{"formula": "V4N5", "sg": "I4/m", "case": "(100) surface", "xc": "r2SCAN", "work function [eV]": 4.50}
{"formula": "PrNi4Ru", "sg": "Cmmm", "case": "(041) surface", "xc": "r2SCAN", "work function [eV]": 3.74}